{"formula": "the gas-phase dissociation Si(OtBu)3 → Si(OtBu)2 + OtBu", "xc": "r2SCAN-D4//ωB97X-D3(BJ)", "remark": "not checked against measurements", "bond dissociation energy at 0 K [eV]": 3.08}
{"formula": "cobalt aluminide (CoAl)", "sg": "Pm-3m, cubic", "case": "isolated [100] nanowire with a diameter of 0.78 nm, made, Al₆Co₆ per period, 12 atoms in total", "xc": "r2SCAN on rescaled PBEsol geometries", "density of states at the Fermi level [states/(eV atom)]": 0.569}